* film of Al (111) (Fm$\bar{3}$m) on MgNb$_2$O$_6$ (100) (Pbcn), lattice match 2: r²SCAN+rVV10 (remark: this method failed a lab check: work of separation) work of separation 0.874 J/m²
* interface between YAs and InGaP$_2$ (110): r²SCAN with HSE06 band edges (remark: this method failed a lab check: a barrier's change between two contacts on one III–V crystal; this method failed a lab check: a barrier's change between two nitrides or other such compounds on Si or Ge) electron barrier 0.994 eV, hole barrier 0.739 eV
* Pnma LaScO3(100) on Fd-3m Si(100), fit 3: r²SCAN+rVV10 work of separation 1.54 J/m², shortest distance across 1.70 Å, interface dipole -1.92 eV
* Pm-3m TiRu(110) on Fm-3m ZrO2(111): r²SCAN+rVV10 (remark: this method failed a lab check: work of separation) work of separation 2.21 J/m²
* film of Tl$_2$O (0001) (R$\bar{3}$m) on TbNiSb (110) (F$\bar{4}$3m): r²SCAN+rVV10 work of separation 0.960 J/m², shortest distance across 2.68 Å, interface dipole 0.122 eV
* film of Au (111) (Fm$\bar{3}$m) on BiVO$_4$ (001) (Pbcn): r²SCAN+rVV10 shortest distance across 2.35 Å, interface dipole -0.249 eV
* film of Au (110) (Fm$\bar{3}$m) on IrAs$_3$ (110) (Im$\bar{3}$), lattice match 3: r²SCAN+rVV10 (remark: this method failed a lab check: work of separation) work of separation 2.05 J/m²
* Ge$_{0.03125}$Si$_{0.96875}$/Ge$_{0.125}$Si$_{0.875}$ interface, coherently strained to (001)-oriented Si: HSE06 with spin–orbit coupling electron barrier from the first layer into the second 0.0245 eV, hole barrier from the first layer into the second -0.0998 eV, calculated first layer's gap 1.10 eV, calculated second layer's gap 1.02 eV
* film of Pd (110) (Fm$\bar{3}$m) on W$_2$C (101) (Pbcn): r²SCAN+rVV10 work of separation 4.85 J/m², shortest distance across 2.19 Å, contact potential 0.613 eV
* silver copper aluminum telluride (AgCuAl$_2$Te$_4$) [I$\bar{4}$, #82], (102) surface plane: r²SCAN surface energy 0.4 J/m2
* Ag (111) (Fm$\bar{3}$m)/MnS (100) (Fm$\bar{3}$m): r²SCAN+rVV10 with HSE06 band edges (remark: this method failed a lab check: a barrier's change between two metals on one substrate) electron barrier 1.40 eV, hole barrier 1.42 eV
* R-3c GaF3(01-12) on Pbca HfO2(001), fit 2: r²SCAN+rVV10 with HSE06 band edges valence offset (film less substrate) -2.49 eV, conduction offset (film less substrate) -0.737 eV
* Pbcn V2C(111) on Ccce AuSn4(010): r²SCAN+rVV10 work of separation 2.68 J/m², shortest distance across 2.34 Å, contact potential -0.610 eV
* Cmcm Hf3AlN(001) on C2/c Cu6Sn5(110): r²SCAN+rVV10 work of separation 2.74 J/m², shortest distance across 2.39 Å, contact potential -0.437 eV
* InP/Ga0.5In0.5As interface, coherently strained to (001)-oriented Ga0.5In0.5As: HSE06 with spin–orbit coupling electron barrier from the first layer into the second -0.289 eV, hole barrier from the first layer into the second -0.424 eV, calculated first layer's gap 1.39 eV, calculated second layer's gap 0.681 eV
* P$_{0.8}$In$_{0.2}$O$_{2.3}$–GaN interface: r²SCAN with hybrid band edges (remark: a learned potential made the glass; this method failed a lab check: barrier for electrons) electron barrier 3.45 eV